First-principles data

| formula | space group | functional | formation energy [eV atom⁻¹] |
|---|---|---|---|
| hexagonal CuCo5 | P-6m2 | DFT-PBE | 0.04 |
| tetragonal SnBrCl | P4/nmm | DFT (LDA) | -1.05 |